Calculated properties

[r2SCAN on r2SCAN+rVV10 geometries] hydroxylated m-ZrO2(-111) slab with 4.5 bridge-bonded OH per nm² of surface, surface Zr atom (bonded to 6 O; 1.3 Å below the adsorbate-free surface's top heavy atom) beside the adsorbed product of the step O-H* + (O)2Zr(NMe2)2* → (O)3Zr(NMe2)* + HNMe2 (earlier: Zr(NMe2)4 binds at O-H and loses NMe2 as HNMe2, then the grafted group loses NMe2 as HNMe2 to another O-H), coverage 0.75 per nm² (remark: the product may have lower forms): Bader charge of Zr (ground state) = 2.65 e